niobium nitride (P-6m2), diffusion of interstitial C, C replacing N at rest, the N atom expelled, fastest in-plane direction of (001), 1 bar CH4 + 1 bar H2, ideal dilute solution, no compound phase by PBEsol + harmonic transition-state theory on rescaled r2SCAN geometries and vibrations (remark: not checked against measurements) => log10 of the permeability in atoms/(m s) (100 °C) -78.1, log10 of the permeability in atoms/(m s) (400 °C) -30.8, log10 of the permeability in atoms/(m s) (800 °C) -8.6
cubic SrTiO3 (Pm-3m) containing 2.1×10²¹ cm⁻³ substitutional Hf on Ti sites (12.5% site fraction), neutral dopants on a regular lattice, r2SCAN cell of the dopant-free crystal, SOC off by LAK on r2SCAN geometries (remark: not checked against measurements; forms that distort the whole host were lower) => number of free carriers per dopant in the host's bands 0.00
amorphous 2:1:1 indium-gallium-zinc oxide, O atom (neighbours Ga at 1.82 Å (which has 4 O), In at 2.13 Å (5 O), Zn at 2.21 Å (5 O), In at 2.45 Å (6 O)), melt-quench model no. 5, without defects, 1 eV smearing, energy calibration from the experimental ZnO peak position by r2SCAN with a full core hole (remark: such values missed their lab check; a learned potential made the glass) => onset of the O K-edge absorption (where the cross-section reaches 0.25 Mb) 531.75 eV, centroid of the O K-edge absorption (over 528 to 548 eV) 538.43 eV, peak energy of the O K-edge absorption (1st of 4 peaks) 533.7 eV, peak energy of the O K-edge absorption (2nd of 4 peaks) 535.7 eV, peak energy of the O K-edge absorption (3rd of 4 peaks) 537.8 eV, peak energy of the O K-edge absorption (4th of 4 peaks) 543.1 eV
single gallium atom on the (0001) face of ruthenium by r2SCAN+rVV10 (remark: the program warned about an electronic state) => energy in the hcp hollow less that in the fcc hollow -0.116 eV
additional tungsten atom in the amorphous HfO2 matrix, in the +2 charge state, mean over the most stable site of each cell by DFT-r2SCAN (remark: a learned potential made the glass) => Bader charge of W 1.62 e, net spin moment 1 μB
reaction cyclo[C(CC)CHCHCHCH]* → CHCHCHCHCCC* on Mo(110) precovered with 10.7 O per nm², surface cell area 1.12 nm² by r2SCAN+rVV10//rev-vdW-DF2 (remark: the same calculation in rev-vdW-DF2 missed its lab check on clean surfaces' barriers; the layer has a lower arrangement that the search missed; the barrier may be far too high, as the path may not begin at the reactant's lowest pose; the layer rearranges into a higher form than its reference, and a lower one may exist) => energy of the transition state less that on the clean surface, both relative to the gas 3.07 eV
the aqueous oxidation of the Si-H bond of Si(SiH3)(OH)2-H (a cluster model of silicon) by H2O2 with F⁻, 3 further explicit waters, etchant at 1 mol/L, its parts already together, an alternative to the lowest path found, multistep oxidation by ωB97M-V/SMD//B3LYP-D4 (remark: this method missed its lab check; probably too high, as this functional overestimates saddles with a long O-O bond) => Gibbs energy barrier at 25 °C (largest rise from the reactants or any minimum reached first) 109.2 kJ/mol
titanium cluster (n = 6) on a monolayer MoSe2 support, most stable structure located, not reacted with the substrate by DFT-PBEsol (remark: the same calculation in r2SCAN+rVV10 missed its lab check; rests on an intact structure that is metastable against reacting with the surface) => binding energy per atom against isolated adatoms (positive if bound) 1.61 eV, energy to detach one atom as an isolated adatom 2.32 eV, energy per atom relative to the bulk metal 1.71 eV, binding energy per atom against free atoms (positive if bound) 4.11 eV, energy to split into adsorbed clusters of 4 and 2 atoms 2.73 eV, energy to split into adsorbed clusters of 3 and 3 atoms 0.71 eV
AlCp adsorbed on Al/Ru-terminated RuAl(110) by detailed balance with unit sticking on r2SCAN+rVV10//rev-vdW-DF2 (remark: the same calculation in rev-vdW-DF2 missed its lab check on binding energies; an adsorbate's ring lies on the surface, and has nearly left its metal; the slab's lower magnetic state isn't used) => log10 of the desorption rate constant in s⁻¹ (200 °C) -17.3, log10 of the desorption rate constant in s⁻¹ (300 °C) -11.2, log10 of the desorption rate constant in s⁻¹ (400 °C) -6.9
InSb (F-43m) with Be on 3.12% of the In sites (4.5×10²⁰ cm⁻³), periodic array of neutral dopants, at the undoped r2SCAN+rVV10 lattice, no spin-orbit coupling by LAK on r2SCAN geometries (remark: not checked against measurements) => number of free holes per dopant 1
the reactant complex of the gas-phase oxidative addition TaHCp2 + Si2H6 → TaH(SiH3)2Cp2, triplet by PW6B95-D3(BJ)//ωB97X-D3(BJ) (remark: not checked against measurements; strong spin-orbit coupling is left out) => enthalpy at 298 K relative to the separated reactants -19.2 kJ/mol
AlI3* → AlI2* + I* on Cl-precovered, Al-terminated Al3Ti(110) (10.0 Cl/nm²), surface cell area 1.4 nm² by optB88-vdW//rev-vdW-DF2 (remark: the same calculation in rev-vdW-DF2 missed its lab check on clean surfaces' barriers; the layer has a lower arrangement that the search missed; the surface itself rearranges; may include a further rebuilding of the surface) => energy of the transition state relative to the gas-phase reactant 0.26 eV
transition state of the gas-phase ligand exchange Sn(N(CH3)2)4 + Si2H6 → SnH(N(CH3)2)3 + CH3N(CH3)SiH2SiH3, on the singlet potential energy surface by ωB97X-D3(BJ) => Sn-N distance (breaking bond) 2.15 Å, Sn-N Mayer bond order (breaking bond) 0.51, Si-H distance (breaking bond) 1.62 Å, Si-H Mayer bond order (breaking bond) 0.57, Sn-H distance (forming bond) 2.11 Å, Sn-H Mayer bond order (forming bond) 0.30
amorphous 2:1:3 indium-gallium-zinc oxide, O atom (bonded to 4 Zn at 1.91 to 2.07 Å), quenched, defect-free, sample ID 4 by DFT-r2SCAN (remark: such values missed their lab check; a learned potential made the glass; the sign means little, as η is near 1) => quadrupole coupling C_Q of ¹⁷O -1.43 MHz, field-gradient asymmetry η 0.90
Se_S–V_S complex with both defects in the same S plane of free-standing monolayer 2H-WS2 by rev-vdW-DF2 (remark: such values missed their lab check) => transition level above valence band (0/-1) 1.74 eV, transition level below conduction band (0/-1) 0.12 eV, transition level relative to the vacuum level (0/-1) -4.19 eV
amorphous In-Ga oxide (In:Ga = 2:1), In atom (bonded to 5 O; to 6 O without the defect; 2.56 Å from the defect) at an O vacancy holding one H (charge +1; as H on metal; the missing O was bonded to 4 In; nearest metals In at 2.2 Å, In at 2.2 Å, In at 2.5 Å, In at 2.6 Å and Ga at 3.6 Å) by DFT-r2SCAN (remark: such values missed their lab check, which had only other elements; a learned potential made the glass) => quadrupole coupling C_Q of ¹¹⁵In 326 MHz, field-gradient asymmetry η 0.43
Ti(NH2)3Br + NH3 → Ti(NH2)4 + HBr (gas-phase protonolysis) by ωB97X-D3(BJ) => Ti-N distance (new bond in the first product) 1.89 Å, Ti-N Mayer bond order (new bond in the first product) 1.06, Hirshfeld charge on the Ti in the first product 0.58 e, H-Br distance (new bond in the second product) 1.42 Å, H-Br Mayer bond order (new bond in the second product) 0.99
amorphous indium zinc oxide with an atomic In:Zn ratio of 2:1, O atom (bonded to 4 In; 3.62 Å from the defect) at an O vacancy holding two H (charge +2; as one H on metal and a hydroxyl; the missing O was bonded to 1 In and 2 Zn; nearest metals Zn at 1.7 Å, In at 2.1 Å, Zn at 2.5 Å, In at 3.4 Å and In at 3.5 Å) by DFT-r2SCAN (remark: not checked against measurements; a learned potential made the glass; without the cell's charged background, about 0.2 eV higher per unit of positive charge; with the core hole its sign may differ) => initial-state O 1s binding-energy shift (relative to its element's mean in the defect-free film) 0.32 eV, initial-state O 1s binding-energy shift (relative to the same atom without the defect) 0.09 eV
Ta at the Σ5 (310)[001] symmetric tilt grain boundary in fcc Ir, substituting for Ir, 1.07 solute atoms per nm² by r2SCAN + Landauer transport (remark: this method missed its lab check on pure metals' clean boundaries; may not be converged) => specific resistance added to the clean boundary's 0.053 fΩ m², specific resistance 0.842 fΩ m², mean electron reflection probability 63.3 %, Landauer conductance per area 0.7513 ×10¹⁵ S/m²
amorphous InGaZnO4 (cooled at 3 K/ps), O atom (neighbours Ga at 1.85 Å (which has 4 O), In at 2.02 Å (5 O), In at 2.13 Å (5 O)), defect-free, quenched sample 8, 1 eV broadening, energy scale calibrated to ZnO's measured peak by r2SCAN with half a core hole (remark: such values missed their lab check; a learned potential made the glass) => onset of the O K-edge absorption (where the cross-section reaches 0.25 Mb) 531.69 eV, centroid of the O K-edge absorption (over 528 to 548 eV) 538.85 eV, peak energy of the O K-edge absorption (1st of 2 peaks) 533.7 eV, peak energy of the O K-edge absorption (2nd of 2 peaks) 538.4 eV
hafnium carbide (Fm-3m), substitutional Pd on the Hf site (PdHf), rich limits from the elemental reference phases or the onset of spontaneous vacancy formation, neglecting secondary compound phases by DFT-r2SCAN (remark: not checked against measurements) => solution energy (Hf-rich, Pd from bulk Pd) 4.79 eV, solution energy (C-rich, Pd from bulk Pd) 3.35 eV
4H-silicon carbide, Ge-B pair (GeSi–BSi), 4H polytype, charge 0, spin 1/2, on the hexagonal site of Si and the hexagonal site of Si, about C1 symmetry, nucleus: B with 3 C at 1.64 to 1.67 Å, part of the defect, 2.42 Å from the atom with the most spin by r2SCAN on HSE06 geometries => quadrupole coupling eQVzz/h of ¹¹B 3.76 MHz, net spin on the atom (in its Voronoi cell) 0.015 electrons
AlN(0001) with H background coverage around the reaction site, reaction In(CH3)3(g) + NH2* → NH(In(CH3)2)* + CH4(g) (exchange with a surface group; the two bonds swap partners) at a surface Al atom, three out of four top-layer atoms carry H, as does an Al next to the site, 1.00 nm² simulation cell by transition-state theory on r2SCAN+rVV10 (remark: not checked against measurements; a lower path may exist; other bonds change too; the surface rearranged as it relaxed) => log10 of the rate of crossing the barrier in s⁻¹ (from the gas at 1 Torr, per free site, 1100 °C) -0.2, log10 of the rate of crossing the barrier in s⁻¹ (from the gas at 1 Torr, per free site, 1350 °C) 0.0, log10 of the rate of crossing the barrier in s⁻¹ (from the gas at 1 Torr, per free site, 1600 °C) 0.2
amorphous Ga-Zn oxide (Ga:Zn = 1:5), Ga atom (bonded to 4 O; 3.19 Å from the defect) at an O vacancy (charge 0; the missing O was bonded to 1 Ga and 3 Zn; nearest metals Ga at 1.6 Å, Zn at 1.7 Å, Zn at 2.6 Å, Zn at 2.8 Å and Ga at 3.2 Å) by LAK on r2SCAN geometries (remark: such values missed their lab check; a learned potential made the glass) => quadrupole coupling C_Q of ⁷¹Ga 21.1 MHz
rutile tin dioxide, N-Ga pair (NO–GaSn), charge -1, spin 1/2, about C2v symmetry, nucleus: O with 3 Sn at 2.05 to 2.07 Å, 3.22 Å from the atom with the most spin, mean of 2 alike by DFT-HSE06 => principal ¹⁷O hyperfine value (smallest in size) 2.07 MHz, principal ¹⁷O hyperfine value (middle in size) 2.19 MHz, principal ¹⁷O hyperfine value (largest in size) 3.03 MHz, core-polarization part of the isotropic ¹⁷O hyperfine coupling -0.38 MHz
cubic SrTiO3 (Pm-3m) containing 2.1×10²¹ cm⁻³ substitutional Ta on Ti sites (12.5% site fraction), neutral dopants on a regular lattice, r2SCAN cell of the dopant-free crystal, SOC off by HSE06 on r2SCAN geometries (remark: not checked against measurements; forms that distort the whole host were lower) => number of free electrons per dopant 1
amorphous indium zinc oxide with an atomic In:Zn ratio of 1:1, Zn atom (bonded to 4 O; 3.80 Å from the defect) at interstitial H (charge -1; as a hydroxyl; nearest metals Zn at 2.5 Å, Zn at 2.6 Å, Zn at 2.7 Å, In at 2.9 Å and Zn at 3.2 Å) by DFT-r2SCAN (remark: such values missed their lab check; a learned potential made the glass; it may ionize in a larger cell; metals trap two of the electrons, and in HSE06 such forms are almost never as stable as charge +1) => quadrupole coupling C_Q of ⁶⁷Zn 34.9 MHz, field-gradient asymmetry η 0.39
bare Al(111), Cl atom (in Cl3Si; bonded to Si; one of 3 alike) of the adsorbed product of the step SiCl4 → SiCl3* + Cl*, coverage 0.91 per nm² by PBEsol ΔSCF on r2SCAN+rVV10 geometries (remark: not checked against measurements; the product may have lower forms) => core-level Cl 2p3/2 binding-energy shift (relative to Cl bonded to Si in gaseous SiCl4, after adding the adsorbate-free surface's work function) -3.34 eV
polar o-HfO2 with 12.5% of the cations replaced by Gd and 3.12% of the O sites left vacant as compensation, Hf28Gd4O62 SQS (one configuration), (001) film strained biaxially by 0%, collective polarization reversal, o-t-o path by DFT-r2SCAN (remark: the same calculation in r2SCAN+rVV10 missed its lab check; real films switch at far lower fields) => intrinsic coercive field from the path's steepest slope (forward) 10.8 MV/cm, intrinsic coercive field from the path's steepest slope (backward) 2.5 MV/cm
a-SiC:H (42 at.% H, Si40C44H60), reaction Si-CH3 + CH3OH → Si-OCH3 + CH4 of one molecule with one Si-CH3 bond, site picked for a low product: 1.89 Å bond, attacked Si coordinated by 4 C, leaving C coordinated by 3 H and 1 Si at 104°, 109°, 122° to the bond by r2SCAN on r2SCAN+rVV10 geometries (remark: the same calculation in r2SCAN+rVV10 missed its lab check on reaction energies; the glass is a bond-switching model) => reaction energy (from the free gas and the empty glass, with the by-product removed to the gas, negative if favourable) -1.39 eV
rutile GeO2 (P42/mnm), vanadium (V, which isn't a vacancy) on Ge's site, charge 0, spin 1/2, about D2h symmetry, nucleus: O with 2 Ge at 1.88 Å and 1 V at 1.92 Å, 1.92 Å from the atom with the most spin, mean of 2 alike by r2SCAN on HSE06 geometries (remark: in a test radical the isotropic part was over 25% off the all-electron value) => isotropic ¹⁷O hyperfine coupling a 5.04 MHz, axial ¹⁷O hyperfine coupling b (A∥ = a + 2b) 0.92 MHz
aqueous complexation of [Hf(OH)2(H2O)6]²⁺ by C10H16N2O8 yielding [Hf(C10H14N2O8)(H2O)2]²⁺ + 6 H2O, ligand, in any protonation state: ethylenediaminetetraacetate by r2SCAN-D4/SMD//B3LYP-D4 with no outer waters (remark: not checked against measurements, and ωB97M-V/SMD's mean absolute error on binding constants is 9.3 log units) => log10 of the equilibrium constant at 25 °C 17.5